First-principles data

With r²SCAN+rVV10, we obtain for a surface Si atom (bonded to 3 N, and to C of the adsorbate; 0.3 Å below the adsorbate-free surface's top heavy atom) beside reacted acetylacetone (enol) (split into C5H7O2 (on N and Si) and H (on N)) on adsorbate-free β-Si$_{3}$N$_{4}$(0001) (surface coverage 0.67 nm⁻²) (remark: the surface is metastable, as it has a lower form; other products may be lower) a min. Si-N bond distance of 1.71 Å, a Si-N bond length (max) of 1.79 Å and a Si–C bond length to the adsorbate of 1.89 Å.
Calculations on a parallel bilayer of WS2 on MoS2 in AbA CaC stacking (sites lettered from the bottom, anions in capitals, strained to a common lattice) with rev-vdW-DF2 (remark: not checked against measurements) yield a valence band maximum with respect to the top-surface vacuum level of -5.580 eV and a conduction band edge E$_{c}$ relative to the vacuum level on the upper side of -4.333 eV.
With ωB97M-V//ωB97X-D3(BJ), we obtain for the gas-phase dissociative ionization e⁻ + Rh(acac)(C4H6) → Rh(acac)⁺ + 1,3-C4H6 + 2 e⁻ (acac: acetylacetonato, ligand: butadiene) (remark: not checked against measurements) a 0 K thermochemical limit for the reaction of 9.85 eV.
Calculations on an α-In$_{2}$Se$_{3}$/α-In$_{2}$Se$_{3}$ bilayer (top layer fourfold side down, bottom layer fourfold side up) undergoing interlayer translation from AcBbA BcCaB to AcBbA CaAbC (ε$_{xx}$ = ε$_{yy}$ = -4%, atomic planes listed from the bottom, A/B/C for anions and a/b/c for cations) with r²SCAN+rVV10 (remark: not checked against measurements; a layer's own planes slip at some shifts, so it may keep its form only by symmetry; a change to the β form may be easier than sliding) yield an interlayer sliding barrier of 15.35 meV per unit cell and a barrier height per unit area along the sliding path of 1.185 meV/Å².
Calculations on a short-circuited WSi$_{2}$(001)/Hf$_{0.5}$Zr$_{0.5}$O$_{2}$(001)/WSi$_{2}$(001) capacitor with a ferroelectric Pca2_1 film and Si-terminated electrodes (8 cation planes thick, ordered alloy, tetragonal WSi2 strained to fit the film, abrupt single-domain model, polarization counted from cubic fluorite, at the interface that the polarization points away from) with r²SCAN+rVV10 (remark: not checked against measurements) yield a distance between the film's outermost cation plane and the first electrode plane of 2.71 Å, a corrugation of the electrode plane nearest the film of 0.29 Å, a σ$_{Bader}$ (electrode half next to the interface) of 4.65 e/nm², an average net Bader charge of the outermost O in the film of -1.50 e and a furthest extent of the film's oxygen beyond its last cation layer towards the electrode of 1.84 Å.
With r²SCAN on HSE06 geometries, we obtain for F on O's site next to a vacancy of Si in alpha-quartz SiO2 (P3221) (charge 0, spin 1/2, about C1 symmetry, nucleus: O with 1 Si at 1.65 Å, with the most spin) a C$_{Q}$(¹⁷O) of -15.3 MHz and a Voronoi atomic spin population ρ of 0.900 electrons.
With r²SCAN-D4//ωB97X-D3(BJ), we obtain for gaseous CoBr (name: cobalt monobromide) (remark: not checked against measurements; not a one-electron transition, so may not be a spectrum's first strong band) an ionisation energy (vertical) of 8.56 eV.
Calculations on the second transition structure along the aqueous pathway for H$_{3}$PO$_{4}$-facilitated Si–O scission by water in SiO$_{2}$ modeled as a Si(OH)$_{3}$-OSiF$_{3}$ cluster (3 further explicit waters, etchant at 1 mol/L, associative path; at this point: H transfer) with B3LYP-D4/C-PCM yield a d(Si–O) for the bond to the leaving group of 1.780 Å and a modulus of the imaginary frequency ω$_{i}$ of 311 cm^-1.
With ωB97M-V/SMD//B3LYP-D4, we obtain for the aqueous cleavage of the Ge-Si bond of Ge(SiH3)(OH)2-SiH3 (a cluster model of SiGe) by F⁻ (2 further explicit waters, etchant at 1 mol/L, associative path) (remark: this method missed its lab check) a product-complex free energy at 25 °C, referenced to the free reactants of -19.9 kJ/mol.
With r²SCAN+rVV10, we obtain for the band of the Si-H stretch of SiH bonded to two Cl and Si (one mode per cell) at the reacting site after the step SiH2Cl2(g) → SiHCl2* + H* (at two bonded surface atoms (bare Si and bare Si)) on otherwise H-terminated Si(110) (supercell cross-section 1.3 nm²) (remark: the product may have lower forms) an average length of the stretching bonds of 1.474 Å and an interatomic force constant along the bond axis, from the Cartesian Hessian of 17.6 eV/Å².
Calculations on Ta$_{48}$Al$_{12}$C$_{40}$ as a non-crystalline solid (liquid-quenched) with GGA-PBEsol (remark: some light atoms bonded to each other; one sample is partly crystalline; a learned potential made the glass) yield a min. Al–Al NN distance of 2.48 Å, a min. Al-to-C NN distance of 1.94 Å, a min. Al-to-Ta NN distance of 2.55 Å, a min. C–C NN distance of 1.38 Å, a min. C-to-Ta NN distance of 2.02 Å and a min. Ta–Ta NN distance of 2.63 Å.
Calculations on a Zn atom (bonded to 4 O; 3.84 Å from the defect) at interstitial H (charge +1; as a hydroxyl; nearest metals Zn at 2.3 Å, In at 2.6 Å, In at 2.7 Å, In at 2.8 Å and In at 2.9 Å) in amorphous InGaZnO_x (In/Ga/Zn molar ratio 5/1/3) with LAK on r²SCAN geometries (remark: such values missed their lab check; a learned potential made the glass; the sign means little, as η is near 1) yield an electric quadrupole interaction constant C_Q(⁶⁷Zn) of 23.5 MHz.
With harmonic transition-state theory on optB88-vdW//rev-vdW-DF2, we obtain for the reaction CHOH* → CH* + OH* on Si-terminated PtSi(011) (axes b < a < c) (remark: the same calculation in rev-vdW-DF2 missed its lab check on barriers; the surface itself rearranges) a base-10 logarithm of the per-site reverse rate constant in s⁻¹ at 300 °C and unit coverages of -3.6.
Calculations on the anatase polymorph of TiO$_{2}$ with 2 O-site vacancies and substitution of 4 Ti by Al per 8 formula units (stress-free P1 structure, lowest-energy arrangement identified, parent anatase axes, a ≤ b) with GGA-PBEsol (remark: not checked against measurements; the anatase cell is probably only metastable; the anatase cell is partly reconstructed; an anion lies between two sites, so this means little; includes local shifts around the defects) yield an average polar displacement of Ti along a of 0.007 Å, an average Ti polar off-centering along b of 0.241 Å, an average polar displacement of Ti along c of 0.150 Å and an ionic contribution to the polarization based on formal charges of 38.0 μC/cm2.
Calculations on the gas-phase dissociation MgEt2⁻ → MgEt⁻ + C2H5 with ωB97M-V//ωB97X-D3(BJ) (remark: not checked against measurements) yield an energy change on dissociation at 0 K of 1.58 eV.
Calculations on the gas-phase reaction P(NHMe)3 → PH(NHMe)2 + HN=CH2 with transition-state theory on ωB97M-V//PBE0-D3(BJ) (remark: not checked against measurements) yield a log10 of the first-order rate coefficient at the high-pressure limit, in s⁻¹, at 200 °C of -18.4, a log10 of the first-order rate coefficient at the high-pressure limit, in s⁻¹, at 300 °C of -12.8 and a log10 of the first-order rate coefficient at the high-pressure limit, in s⁻¹, at 400 °C of -8.9.
With r²SCAN+rVV10, we obtain for the removal of one surface atom as H2O(g) on initially clean amorphous Al$_{2}$O$_{3}$ after adsorption of 2.7 HF/nm² (1.11 nm^2 surface supercell) (remark: not checked against measurements; a rebuilt layer, which a real surface needn't reach; an upper bound; one patch of a glass that a learned potential made) a removal energy at the easiest site found, with any ligands taken from the surface of 3.30 eV.
Calculations on a Ga atom (bonded to 6 O; to 5 O without the defect; 3.68 Å from the defect) at an O vacancy (charge +2; the missing O was bonded to 3 Ga; nearest metals Ga at 1.7 Å, Ga at 2.0 Å, Ga at 2.0 Å, Ga at 3.0 Å and Ga at 3.5 Å) in amorphous Ga2O3 with r²SCAN (remark: not checked against measurements; a learned potential made the glass; includes a lasting rearrangement of the glass; without the cell's charged background, about 0.2 eV higher per unit of positive charge; with the core hole its sign may differ) yield a Ga 1s binding energy shift without final-state effects, relative to the Ga average in the defect-free film of 0.01 eV and a Ga 1s binding energy shift without final-state effects, relative to the same atom in the absence of the defect of 0.21 eV.
Calculations on the CHCCHCHCHC adsorbate on Ir(111) with optB88-vdW//rev-vdW-DF2 (remark: the same calculation in rev-vdW-DF2 missed its lab check) yield a ΔE$_{f}$ [CH$_{4}$(g)/H$_{2}$(g) reference] of 5.51 eV.
With r²SCAN+rVV10, we obtain for Pt(MeCp)Me3 adsorbed on bare C54-TiSi2(001) (molecular adsorbate, areal density 0.64 nm⁻²) (remark: partly dissociated, with a bond stretched by over 18%; the thin slab distorts; the surface is metastable, as it has a lower form; at best metastable, as a reacted form is lower in r2SCAN+rVV10) an E$_{def}$(surface) of 1.28 eV, an adsorbate strain energy (distortion/interaction analysis) of 3.69 eV, an interaction energy between the distorted adsorbate and distorted surface of -7.96 eV and a nonlocal dispersion contribution to the adsorption energy of -0.90 eV.
Calculations on a free-standing (011) slab of nonpolar orthorhombic (Pbcn) HfO$_{2}$ with 3 cation layers (indexed with a = 4.9 Å, b = 5.7 Å, c = 5.2 Å, no adsorbates) with HSE06 on r²SCAN+rVV10 geometries (remark: not checked against measurements; the film left that phase as it relaxed, and what it became depends on the search; the k-mesh can miss a band edge) yield a two-surface average ionization energy (IE) of 8.63 eV, a χ (mean of both faces) of 3.13 eV and a theoretical energy gap (counting any surface states) of 5.5 eV.
With ωB97M-V/SMD//B3LYP-D4, we obtain for the second transition state in the aqueous cleavage of the Si-C bond of Si(OH)3-CH2SiH3 (a cluster model of SiC or SiCO) by water (helped by NH3) (3 further explicit waters, etchant at 1 mol/L, associative path; at this point: Si-C breaks and H transfer) a Wiberg bond index of the Si–C bond to the leaving group of 0.17, a charge of the central Si in Knizia's intrinsic atomic orbital scheme of 1.89 e and an IAO charge on the leaving C of -1.24 e.
Calculations on antiperovskite Sc$_{3}$InC (relaxed using the r2SCAN functional) with PBEsol + Boltzmann transport with a constant relaxation time (remark: the same calculation in r2SCAN missed its lab check on Hall coefficients for a constant mean free path; its Fermi surface is small, so slight doping could change this greatly) yield a low-field Hall coefficient R$_{0}$ at T = 295 K of -236 ×10⁻¹⁰ m³/C.
Calculations on the reaction MoO2I2* + H* → MoO2I* + HI* on Mo(110) precovered with 10.7 H per nm² (1.12 nm² cell) with rev-vdW-DF2 (remark: this method missed its lab check on clean surfaces' barriers; it may split as it lands; only an estimate, as no saddle converged) yield a barrier height from the separately adsorbed reactants of 2.39 eV.
Calculations on HfCo$_{2}$Si$_{2}$ (I4/mmm) (relaxed using the r2SCAN functional) with GGA-PBEsol yield a product of bulk resistivity and electron mean free path for current along a, with constant mean free path of 16.2 ×10⁻¹⁶ Ω m², a resistivity–mean free path product for transport along c, constant-λ approximation of 8.17 ×10⁻¹⁶ Ω m² and a ρλ product (constant mean free path, from the direction-averaged conductivity) of 12.2 ×10⁻¹⁶ Ω m².
Calculations on P on Si's site next to a vacancy of C in 4H-SiC (P63mc) (4H polytype, charge 0, spin 1/2, on the quasi-cubic site of C and the quasi-cubic site of Si, about Cs symmetry, nucleus: C with 4 Si at 1.87 to 1.89 Å, 1.89 Å from the atom with the most spin) with DD-PBE0 on HSE06 geometries yield an A$_{iso}$(¹³C) of 19.4 MHz, a dipolar ¹³C hyperfine coupling constant T (A∥ = a$_{iso}$ + 2T) of 3.79 MHz and a Voronoi atomic spin population ρ of 0.041 electrons.
With transition-state theory on r²SCAN+rVV10, we obtain for the reaction Mo(MeCp)(CO)2(NO) → Mo(MeCp)(CO)(NO)* + CO* (Mo(MeCp)(CO)2(NO) = dicarbonyl(methylcyclopentadienyl)(nitrosyl)molybdenum) on bare W(110) slab (1.13 nm² periodic slab, gas held at 10 Pa) (remark: this method missed its lab check on sticking probabilities; the adsorbed molecule has a nearly broken bond; the product can fall back, so it assumes a further step that takes 1 s; with estimated vibrations) a log10 of the site-normalized net reaction rate in s⁻¹ at 150 °C, with competing channels neglected of 0.1, a log10 of the site-normalized net reaction rate in s⁻¹ at 250 °C, with competing channels neglected of 0.0, a log10 of the site-normalized net reaction rate in s⁻¹ at 350 °C, with competing channels neglected of 0.0 and a log10 of the site-normalized net reaction rate in s⁻¹ at 450 °C, with competing channels neglected of -0.1.
With r²SCAN+rVV10, we obtain for wz-GaN:Ca,Hf with 8.33% Ca and 8.33% Hf as percentages of all cation sites ((0001) film, in-plane biaxial strain 0%, a single quasi-random Ga$_{40}$Ca$_{4}$Hf$_{4}$N$_{48}$ configuration) an average Z*$_{Born}$(Ga) for directions perpendicular to c of 2.67 e, a mean BEC of Ga along c of 2.79 e, an average Z*$_{Born}$(Ca) for directions perpendicular to c of 2.18 e, a mean BEC of Ca along c of 2.38 e, an average Z*$_{Born}$(Hf) for directions perpendicular to c of 3.54 e and a mean BEC of Hf along c of 4.16 e.
With HSE06, we obtain for titanium at an interstitial site in ceria (CeO$_{2}$) (Fm$\bar{3}$m) (remark: a lower state may be missing; less sure for a partly filled d or f shell; r2SCAN misplaces the host's 4f levels; the host's gap may be too narrow; this method missed its lab check) a transition level ε(+4/+2) measured from the VBM of 2.55 eV and a transition level ε(+4/+2) measured down from the CBM of 1.08 eV.
With PBE0-D3(BJ)//ωB97X-D3(BJ), we obtain for the gas-phase ligand exchange TiCl4 + Al(CH3)3 → Ti(CH3)Cl3 + Al(CH3)2Cl (remark: not checked against measurements) an enthalpy change at 298 K from the separated reactants to the singlet activated complex of step 2 of 2 of -19.8 kJ/mol.
With PBE0-D3(BJ), we obtain for the gas-phase reaction Rh(acac)(C2H4)2 + H2 → RhH(C2H4)2 + Hacac (acac: acetylacetonato) (remark: not checked against measurements; the saddle lies below the separated products; oxidative addition wasn't searched) a one-step enthalpic barrier at 298 K, measured from the isolated reactants of 106.9 kJ/mol and a ΔS‡ (298 K, 1 bar), one step, relative to separated reactants of -93 J/(mol K).
Calculations on gaseous WF5(NHtBu)⁻ (doublet, anion of: (tert-butylamido)pentafluorotungsten) with ωB97X-D3(BJ) yield a zero-point energy E$_{ZP}$ of 4.064 eV.